DFT results

crystal; space group; system; measured; functional; remark; result
Ti3Al (trititanium aluminide); Fm-3m, cubic; -; -; MACE-MPA-0 (machine-learned potential); without LO-TO splitting; top zone-centre optical mode 325 cm^-1
RbC8 (rubidium graphite); P6/mmm, hexagonal; -; RbC8 (Fddd): formation enthalpy -11.6 kcal/mol, or -0.0559 eV/atom (298 K); DFT (PBEsol); -; E_f -0.1 eV per atom
W2Mo intermetallic; P-3m1, trigonal; -0.75% equibiaxial strain in (0001); -; SCAN; -; "electronic DOS in a window of about ±0.2 eV centered on the Fermi energy 0.444 states/eV per atom; avg. Fermi velocity vF 8.566 10⁵ m/s"
Bi2Te2Se; R-3m; -3% biaxial strain in the (0001) plane; -; GFN1-xTB (tight binding); -; min. optical phonon freq. at Γ (imag. as negative) 40.53 cm^-1
zirconium tin selenide (ZrSnSe4); P-3m1, trigonal; +1% equibiaxial strain in (0001); -; r2SCAN+D3(BJ); -; "a 3.843 Å; unit-cell parameter c 12.31 Å; calculated density 5.543 g/cm³; average nearest-neighbor distance 2.710 Å; minimum first-shell distance around Se 2.702 Å; maximum first-shell bond length around selenium 2.717 Å"
Sc2InGaN4; Pmm2; -; -; DFT (PBE); -; V/N 12 Å3/atom
Cd2SSe; P3m1, trigonal; -; -; DFT (LDA); -; V/N 25 Å3/atom
MnFe3; C2/m; -0.75% uniaxial strain along [100]; -; MEAM (force field); -; V/N 12 Å3/atom
SnZn3Zr4O12; Im-3; on the lattice of SnZn3Ti4O12; -; hybrid DFT (HSE06); -; calculated bandgap energy 4.7 eV
MgAl2CGe; P3m1; +2.4% uniaxial strain along [0001], other dimensions held; -; DFT (PBE); -; "electronic DOS in a window of about ±0.2 eV centered on the Fermi energy 0.220 states/eV per atom; strain energy Es 2.960 meV/atom; uniaxial stress (+ tensile, − compressive) 2.458 GPa"
indium gallium aluminum nitride (In4Ga3AlN8); Pm, monoclinic; -; -; DFT (PBE); -; average electron effective mass 0.07 m₀
HfSiC2; P3m1, trigonal; under uniaxial strain of +2% in the [0001] direction; -; AM05; -; "hole effective mass mh* harmonically averaged over directions 0.611 m₀; strain energy Es 2.420 meV/atom; uniaxial stress (+ tensile, − compressive) 3.150 GPa"